TiTa in P4/mmm, neutral Ti-on-Ta antisite (8-fold site), 32-atom cell, Ti-rich by r2SCAN => formation energy 0.23 eV
Nb11Mo in Cmmm, (010) surface, 6.9 Å film by PET-OMAD-S (machine-learned potential) => surface energy 2.16 J/m²
Sc2Pt5Ge in Pbam, Zr substituting for Sc, 1 out of 8 by r2SCAN => density of states within about 0.4 eV of the Fermi level 0.538 states/eV per atom
Sc4CNO2 in I4/mmm, Bi substituting for Sc (next to 1 C, 1 N and 4 O), 1 in 16 by MS2 => density of states within about 0.4 eV of the Fermi level 0.231 states/eV per atom